## an As dangling bond (backed by two Ga) near the interface of Al2O3 on As-terminated GaAs(001), 0.7 Å into the GaAs from interface 1, the upper As-terminated (001) face of GaAs against Al2O3
HSE06 results
remark: one site in one model; a metastable level; this method failed its lab check on Si and SiC
transition level above valence band of GaAs (+1/0): 1.06 eV
transition level below conduction band of GaAs (+1/0): 0.19 eV
transition level above valence band of amorphous Al2O3 (+1/0): 5.04 eV
transition level below conduction band of amorphous Al2O3 (+1/0): 0.40 eV
transition level above valence band of GaAs (0/-1): 0.67 eV
transition level below conduction band of GaAs (0/-1): 0.58 eV

## an As dangling bond (backed by three Ga) near the interface of HfO2 on GaAs(110), 1.1 Å into the GaAs from interface 2, the lower (110) face of GaAs against HfO2
TASK results
remark: one site in one model; the same calculation in HSE06 failed its lab check on Si and SiC
transition level above valence band of GaAs (0/-1): 0.04 eV